Compound  Symmetry  Method  E_vac − E_VBM [eV]
Sb2Se5Te(110)  Cmcm, No. 63  r2SCAN+rVV10  5.25